{"formula": "dolomite-type MnSn(BO3)2", "xc": "r²SCAN+U", "average partial charge on manganese by Bader partitioning [e]": 1.61, "average partial charge on tin by Bader partitioning [e]": 2.65, "average partial charge on boron by Bader partitioning [e]": 2.42, "average partial charge on oxygen by Bader partitioning [e]": -1.52}
{"formula": "MgAg6Sn2", "sg": "P4_2/mnm", "xc": "DFT (r2SCAN)", "average partial charge on magnesium by Bader partitioning [e]": 1.57, "average partial charge on silver by Bader partitioning [e]": -0.22, "average partial charge on tin by Bader partitioning [e]": -0.12}